Simulation summary

According to GGA-PBEsol, In2N4ScY (space group P4mm) has a volume of 13 Å³/atom.

According to GGA-PBEsol, the (11-20) surface plane of Fe3Sb2Ti2 (space group R3m) (6.3 Å film) has a surface energy of 2.0 J/m2.

According to r²SCAN+D3(BJ), a neutral Zr-on-Te antisite (Zr_Te) in a sheet of S4TeZr (36-atom cell) has an electron affinity of 4.8 eV.

According to r²SCAN, ordered PbS0.75Se0.25 (space group Pmmn) (remark: doubtful) has a mean electron mass of 0.17 m_e.